Computed values

Compound & Case & Functional & Remark & Result \\
\hline
an adlayer of atomic Pt on Si-terminated PtSi(011) (axes b < a < c) & 1.58 nm² cell & r²SCAN+rVV10//rev-vdW-DF2 & not checked against measurements; lies above a mixture of thinner and denser layers in rev-vdW-DF2 & integral formation energy per adsorbate at 2.5 nm⁻², Pt(s) reference 0.23 eV \\
corundum (Al$_{2}$O$_{3}$) & Al-site Au, charge -2, atom: Al with 6 O at 1.87 to 1.96 Å, 3.2 Å from the defect & HSE06 ΔSCF on r²SCAN geometries & such values missed their lab check, which had only other elements & ΔBE(Al 2p) vs. defect-free bulk -1.23 eV \\
hydrogenated amorphous silicon carbon nitride (SiCN:H) with 39 at.% H (model composition Si$_{36}$N$_{22}$C$_{28}$H$_{54}$) & reaction Si-CH3 + HCl → Si-Cl + CH4 of one molecule with one Si-CH3 bond, single typical site, bond length 1.87 Å, first shell of target Si: 4 C, of leaving C: 3 H and 1 Si, angles to the bond at C: 111°, 111°, 112° & PBE0-D3(BJ) on r²SCAN+rVV10 geometries & the glass is a bond-switching model; a higher saddle may lie on the way & computed gamma-point energy gap of the simulation cell at the TS geometry 5.37 eV \\
amorphous In-Zn oxide (In:Zn = 1:1) & Zn atom (bonded to 3 O; to 4 O without the defect; 1.66 Å from the defect) at an O vacancy (charge 0; the missing O was bonded to 2 In and 1 Zn; nearest metals Zn at 1.7 Å, In at 1.7 Å, In at 2.1 Å, In at 3.2 Å and In at 3.4 Å) & r²SCAN & such values missed their lab check; a learned potential made the glass & QCC C_Q for Zn-67 -19.2 MHz; η$_{Q}$ 0.65 \\
Pt(111), with a quarter layer of O in fcc hollows (2×2) & reaction Ru(dmbd)(CO)3 → Ru(dmbd)(CO)2* + CO* (dissociative adsorption; dmbd = 2,3-dimethylbutadiene), 1.07 nm² supercell & RPBE//r²SCAN+rVV10 & r2SCAN+rVV10 missed its lab check on barriers; a barrierless path may exist & activation energy with respect to the adsorbed reactant 0.29 eV; transition-state energy relative to the separated reactants 1.20 eV; reverse reaction barrier 0.49 eV; overall barrier height, largest energy difference between any state and a later, higher one 1.20 eV \\
initially bare wurtzite ZnO(10-10), after replacing 0.7 O per nm² by 2 Cl each & 1.34 nm² cell & r²SCAN+rVV10 & - & mean atoms-in-molecules (AIM) charge by Bader partitioning for added Cl with Zn coordination number 3 -0.63 e; mean Cl-Zn bond length for added Cl bonded to 3 Zn 2.392 Å \\
gas-phase reaction Nb(CH3)3Cl2 → Nb(CH2)(CH3)Cl2 + CH4 & - & ωB97M-V//PBE0-D3(BJ) & not checked against measurements & ΔH$_{rxn}$ at 298 K 35.5 kJ mol⁻¹ \\
Si & Ir at a substitutional site, at the chemical-potential limit giving the lowest formation energy, Δμ(Ir) = -1.78 eV, Δμ(Si) = 0 eV (elemental references) & r²SCAN with HSE06 band edges & not converged with the cell's size; not checked against measurements & defect formation energy at the valence band maximum (q = -1) 3.37 eV \\
rutile TiO$_{2}$ & Ti-site Pd & r²SCAN with HSE06 band edges & a charge may not be stable & zero-phonon line (ZPL) for hole capture at q = -1 2.01 eV; E$_{rel}$ (h⁺ capture at q = -1) 0.77 eV; average phonon energy for hole capture in charge state -1 80 meV; lower-bound estimate of the Huang–Rhys parameter S for hole trapping in charge state -1 9.6; ΔE$_{b}$ (classical, nonradiative hole capture, q = -1) 0.50 eV; full width at half maximum of the emission band at 300 K for hole capture at charge -1 0.61 eV \\
gaseous ZrFCl⁻ & doublet, anion of: chlorofluorozirconium & ωB97X-D3(BJ) & a ground state's spin is unsure & charge on the Zr atom from Hirshfeld population analysis (HPA) -0.24 e; charge on the F atom from Hirshfeld population analysis (HPA) -0.36 e; charge on the Cl atom from Hirshfeld population analysis (HPA) -0.40 e; integrated spin density on the Zr atom (Hirshfeld partitioning) 0.99; integrated spin density on the F atom (Hirshfeld partitioning) 0.00; integrated spin density on the Cl atom (Hirshfeld partitioning) 0.01 \\
amorphous multicomponent oxide with In, Ga and Zn cations in a mole ratio of 3:2:1 & O atom (bonded to 1 In, 1 Ga and 1 Zn at 1.85 to 2.16 Å) (the lower in coupling of 2 such), pristine, quenched model 1 & HSE06 on r²SCAN geometries & such values missed their lab check; a learned potential made the glass & ¹⁷O NMR quadrupolar coupling parameter C_Q 5.71 MHz \\
amorphous InGaZnO4 & O atom (neighbours Zn at 1.89 Å (which has 4 O), In at 2.14 Å (6 O), Zn at 2.20 Å (5 O), In at 2.21 Å (6 O)), defect-free, quenched sample 3, 1 eV broadening, energy scale calibrated to ZnO's measured peak & LAK with a full core hole on r²SCAN geometries & such values missed their lab check; a learned potential made the glass & rising-edge energy at 0.25 Mb in the O K-edge absorption spectrum 531.69 eV; O K-edge XAS centroid (528–548 eV) 538.33 eV; photon energy of the 1st of 4 absorption maxima at the oxygen K edge 533.9 eV; energy of the 2nd of 4 maxima in the oxygen K-edge X-ray absorption spectrum 536.4 eV; position of the 3rd of 4 oxygen K-edge X-ray absorption peaks 538.2 eV; position of the 4th of 4 absorption peaks at the O K edge 540.8 eV \\
Mo self-diffusion along the Σ9 (221)[1-10] symmetric tilt grain boundary in bcc Mo & - & PBEsol & the same calculation in r2SCAN missed its lab check & Mo vacancy formation energy 0.51 eV; SIA formation energy of Mo 0.62 eV \\
oxygen vacancy (V_O) close to the interface between amorphous Al$_{2}$O$_{3}$ and amorphous InGaZn$_{4}$O$_{7}$ & 2.6 Å into the amorphous InGaZn4O7 from interface 2, total charge 0, reaction: the O vacancy + H2 → 2 H on its cations & HSE06 & one path at one site in one model; not checked against measurements & activation energy of the reverse reaction 1.31 eV \\
(0001)-oriented wurtzite-type Al$_{0.67}$Sc$_{0.33}$N between Hf(0001) electrodes at zero bias & monodomain film with 8 cation planes, chemically ordered with the minority cation in zigzag chains, lattice mismatch taken up by straining the hcp Hf & TASK on r²SCAN+rVV10 geometries & the same calculation in HSE06 missed its lab check; an interface reacted; a band edge is near the Fermi level in r2SCAN+rVV10, so carriers may spill into the film & Φ$_{n}$ (P pointing away from the interface) 0.30 eV; electron SBH at the interface on the head side of the polarization vector 1.12 eV; φ$_{Bp}$ at the interface where P points from the electrode into the film 3.53 eV; hole injection barrier at the electrode to which the polarization points 2.71 eV \\
surface reaction Ta(NH$_{3}$)Cl(ads) → Ta(HCl)(NH$_{2}$)(ads) on N-terminated ε-TaN(10$\bar{1}$1) & - & rev-vdW-DF2 & this method missed its lab check; only an estimate, as no saddle converged & activation energy (E$_{a}$) relative to the adsorbed reactant state 1.59 eV \\